Simulation summary

Calculations on Cd3SnSe4 (I-42m, No. 121) with DFT (PBEsol) yield a volume of 30.1 Å³/atom.

With HSE06 hybrid DFT, we obtain for NiCaSiGe2 (I4mm, No. 107) (remark: doubtful: it includes the strain energy of another functional's geometry) a formation energy of -0.42 eV atom⁻¹.

With WC, we obtain for PtAgCu2 (I4/mmm) a N(E) within ~0.2 eV of EF of 0.269 states/eV per atom and an average electron speed at the Fermi level of 9.014 10⁵ m/s.

With HSE06 hybrid DFT, we obtain for AuPd5Mg4 (110) (P4/mmm, No. 123) (slab thickness = 9.1 Å) a work function of 4.13 eV.